{"compound": "O-precovered Ru(0001) (0.25 ML, hcp sites, 2×2)", "system": "surface Ru atom (bonded to H and 9 Ru; 1.2 Å below the adsorbate-free surface's top heavy atom; one of 2 alike) beside intact adsorbed Ta(NMe2)5, at a coverage of 0.99/nm²", "method": "r2SCAN ΔSCF on r2SCAN+rVV10 geometries", "remark": "its lab check passed, but had no case like this", "Fermi-referenced Ru 3d5/2 XPS binding energy calibrated to a single measured peak [eV]": 279.56, "ΔEB(Ru 3d5/2) relative to the substrate line [eV]": -0.44, "initial-state component of the Ru 3d5/2 binding energy shift with respect to the substrate line [eV]": -0.42, "ΔBE_final(Ru 3d5/2) vs. substrate peak [eV]": -0.02}